First-principles data

crystal	space group	system	theory	remark	ΔE$_{f}$ [eV]
orthorhombic tridymite (silicon dioxide)	C222$_{1}$, No. 20	point defect Va$_{\mathrm{Si}}^{0}$, 36-atom cell, Si-rich	PET-OMat-S+D3(BJ) (machine-learned potential)	-	14.13
In$_{2}$Ga$_{2}$SSe$_{3}$	P3m1, No. 156	point defect Va$_{\mathrm{S}}^{0}$, 32-atom cell, from the pure elements	SevenNet-l3i5+D3(BJ) (machine-learned potential)	-	2.38
ordered Ga$_{0.5}$Al$_{0.5}$N	P3m1, No. 156	point defect Al$_{\mathrm{Ga}}^{0}$, 36-atom cell, from the pure elements	TPSS	doubtful: it includes the strain energy of another functional's geometry	-2.01
WMoN2	P3m1	neutral N vacancy (site 3 of 4), 32-atom cell, from the pure elements	PET-OMAD-S (machine-learned potential)	-	1.33
ordered Si$_{0.5}$Ge$_{2.5}$N$_{4}$	Pm, No. 6	point defect Va$_{\mathrm{N}}^{0}$ (site 1 of 8), 28-atom cell, from the pure elements	MACE-MPA-0 (machine-learned potential)	-	2.01
TiGeSi	Fdd2	neutral H interstitial, 36-atom cell, from the pure elements	vdW-DF-C09	doubtful: it includes the strain energy of another functional's geometry	0.26
alpha-quartz germanium oxide	P3$_{1}$21, No. 152	point defect Va$_{\mathrm{Ge}}^{0}$, 27-atom cell, Ge-rich	DFT (PBE)	doubtful: it includes the strain energy of another functional's geometry	10.99
ordered Sc$_{0.625}$Al$_{0.375}$N	P-6m2, No. 187	point defect Va$_{\mathrm{N}}^{0}$ (site 4 of 5), 48-atom cell, from the pure elements	DFT-LDA	doubtful: it includes the strain energy of another functional's geometry	4.04